Q: What does AM05 give for InGa3As2Sb2 (P3m1) (+2.4% biaxial strain in the (0001) plane)?
A: The E_strain is 11.29 meV/atom and the mean in-plane stress (negative in compression) is 2.527 GPa.

Q: What does PET-OMat-S (machine-learned potential) give for Y₂VPO₈ (I4̄m2, #119) ((001) biaxial strain, ε = -2%)?
A: The E_strain is 7.482 meV/atom and the mean in-plane stress (negative in compression) is -4.826 GPa.